Within Boltzmann equation in r²SCAN, with Sr's mass set to 1, SrW₄O₁₂ in Im3̄m (temperature: 300, grain: 20, mass of: Sr, mass: 1.0) is found to have a mean relative phonon linewidth at 300 K (BTE, r2SCAN, one element's mass changed) of 1.14 %, a relative coherence contribution to the lattice thermal conductivity at 300 K (BTE, r2SCAN, one element's mass changed) of 3.25 %, a four-phonon scattering fraction for heat-carrying modes at 300 K from the Boltzmann transport equation with r2SCAN and an altered atomic mass for one element of 8.0 % and a phonon MFP at 50% κL accumulation at 300 K from the r2SCAN BTE with the atomic mass of one element modified of 39.0 nm.

HfMoSb4 in Cm (temperature: 300, mass of: Hf, mass: 96.0) was studied in Boltzmann equation in r²SCAN, with Hf's mass set to 96, where its mean relative phonon linewidth at 300 K (BTE, r2SCAN, one element's mass changed) equals 0.66 %, its relative coherence contribution to the lattice thermal conductivity at 300 K (BTE, r2SCAN, one element's mass changed) equals 0.74 %, its four-phonon scattering fraction for heat-carrying modes at 300 K from the Boltzmann transport equation with r2SCAN and an altered atomic mass for one element equals 2.5 % and its phonon MFP at 50% κL accumulation at 300 K from the r2SCAN BTE with the atomic mass of one element modified equals 51.1 nm.

Within Boltzmann equation in r²SCAN, with Ga's mass set to 165, Cu₃GaS₄ in I4̄2m (temperature: 300, mass of: Ga, mass: 165.0) is found to have a mean relative phonon linewidth at 300 K (BTE, r2SCAN, one element's mass changed) of 1.02 %, a relative coherence contribution to the lattice thermal conductivity at 300 K (BTE, r2SCAN, one element's mass changed) of 0.75 %, a four-phonon scattering fraction for heat-carrying modes at 300 K from the Boltzmann transport equation with r2SCAN and an altered atomic mass for one element of 18.3 % and a phonon MFP at 50% κL accumulation at 300 K from the r2SCAN BTE with the atomic mass of one element modified of 223.2 nm.

Hg₃CdTe₄ in P4̄3m (temperature: 300, mass of: Hg, mass: 112.4) was studied in Boltzmann equation in r²SCAN+rVV10, with Hg's mass set to 112.4, where its mean relative phonon linewidth at 300 K (BTE, r2SCAN, one element's mass changed) equals 8.55 %.